With B2GP-PLYP-D3(BJ)//ωB97X-D3(BJ), we obtain for the gas-phase DI channel e⁻ + InCl(OH) → 2e⁻ + In(OH)⁺ + Cl (remark: not checked against measurements) a thermochemical threshold energy at 0 K of 11.05 eV.
Calculations on the reaction [C4H9O3P]H* + RuCp2 → [C4H9O3P]Ru(C5H5)* + CpH (RuCp2 = bis(cyclopentadienyl)ruthenium) at a full inhibitor layer of butylphosphonic acid (bound by BuPO3H2 + OH* → PC4H10O3* + H2O; 3.4 per nm²), less one molecule per cell, on OH-terminated amorphous SiO2 (4.1 OH nm⁻²) (1.45 nm² cell, gas at 10 Pa) with transition-state theory on ωB97M-V//r2SCAN+rVV10 (remark: not checked against measurements; one patch of a glass that a learned potential made; the slab has a lower form; with estimated vibrations) yield a Arrhenius activation energy of the reaction from the adsorbed state (250 °C) of 2.36 eV, a log10 of the rate constant of the reaction from the adsorbed state in s⁻¹ (250 °C) of -11.1, a log10 of the reverse rate constant in s⁻¹ (250 °C) of 1.0, a Arrhenius activation energy of desorption of the gaseous product (250 °C) of 1.44 eV, a log10 of the rate constant of desorption of the gaseous product in s⁻¹ (250 °C) of 4.1 and a log10 of the reaction probability per collision (250 °C) of -18.4.
With optB88-vdW//rev-vdW-DF2, we obtain for the reaction Ru(acac)2(CO)2(g) + 19/2 O2(g) → Ru(s) + 6 CO2(g) + 6 CO(g) + 7 H2O(g) (acac: acetylacetonate) (remark: this method missed its lab check, putting depositions too far uphill) an electronic reaction energy of -32.08 eV, a reaction free energy with each gas at 1 bar (200 °C) of -38.32 eV, a reaction free energy with each gas at 1 bar (300 °C) of -39.56 eV and a reaction free energy with each gas at 1 bar (400 °C) of -40.80 eV.
Calculations on the reaction N-H* + Ru(EtCp)2 → N-Ru(EtCp)* + EtCpH (Ru(EtCp)2 = bis(ethylcyclopentadienyl)ruthenium) at a full inhibitor layer of butanoic acid (bound by nPrCOOH + NH2* → C4H7O2* + NH3; 4.3 per nm²), less one molecule per cell, on amorphous Si3N4 with surface densities of 4.3 NH2 and 4.3 NH per nm² (1.16 nm² cell) with r2SCAN+rVV10 (remark: not checked against measurements; its edge-sharing tetrahedra may be unusually reactive; one patch of a glass that a learned potential made; the slab has a lower form) yield a reaction energy (from the separated reactants to the adsorbed products) of 2.03 eV.